First-principles data

crystal & space group & functional & lowest zone-centre optic mode frequency (negative when imaginary) [1/cm] \\
\hline
TiMoSe4 & Cm & LDA & 95.13 \\
Ti$_4$C$_3$Bi & R$\bar{3}$m & PBEsol & 50.90 \\
MgTaNi$_2$ & P4/mmm & PBEsol & 145.5 \\
NbMn$_2$S$_6$ & C2/m & rVV10 & -50.87 \\
BeZnGe2As4 & I-4 & PET-MAD-S 1.6+D3(BJ) (machine-learned potential) & 91.08 \\
CsLiCd$_3$O$_4$ & Cm & r²SCAN & 57.09 \\
LaHfNbN$_3$ & P2$_1$/m & SevenNet-l3i5 (machine-learned potential) & 84.45 \\
Ir$_2$In$_3$ & P$\bar{3}$m1 & MACE-MPA-0 (machine-learned potential) & 82.75 \\